DFT results

Formula & Symmetry & System & Method & Result \\
\hline
wurtzite AlN & P63mc & Ca on Al's site next to Li on Al's site, charge -2, spin 1/2, about Cs symmetry, nucleus: Al with 4 N at 1.88 to 1.91 Å, 3.21 Å from the atom with the most spin & DFT-HSE06 & ²⁷Al nuclear quadrupole coupling constant (NQCC) 2.49 MHz; asymmetry of the EFG tensor 0.80; atomic spin population (Voronoi partitioning) -0.001 electrons \\
alpha-Al2O3 & R-3c & La on Al's site next to Zr on Al's site, charge 0, spin 1/2, about C3 symmetry, nucleus: Al with 6 O at 1.84 to 2.01 Å, 3.56 Å from the atom with the most spin, mean of 3 alike & PBEsol on HSE06 geometries & ²⁷Al nuclear quadrupole coupling constant (NQCC) -4.30 MHz; atomic spin population (Voronoi partitioning) 0.001 electrons \\